crystal; space group; system; functional; result; experiment
wurtzite gallium monoarsenide; P6_3mc, No. 186; Mg-for-Ga substitution; DFT-HSE06; "(0/-) level relative to the valence band maximum 0.04 eV; (0/-) level's depth below the conduction band minimum 1.31 eV"; "GaAs (F-43m): defect level above the valence band 0.03 eV (for Mg, simple acceptor); GaAs (zincblende, F-43m): defect level above the valence band 0.028 eV (for Mg, acceptor)"
AgGaP2Se6; P-31c, No. 163; Cl-for-Se substitution; DFT-HSE06; "(+/-) level relative to the valence band maximum 0.97 eV; (+/-) level's depth below the conduction band minimum 0.39 eV"; -